Simulation summary

MACE-MPA-0 (machine-learned potential) predicts that BiLaLuP in R3m, rhombohedral has a bulk modulus of 67 GPa.

hybrid DFT (HSE06) predicts that Cd₄HfSc₃ in P4/mmm, tetragonal has a bulk modulus of 79 GPa.